Sr3Ga2O6 [#139] by DFT (PBEsol) -> average volume per atom 13.5 Å³ per atom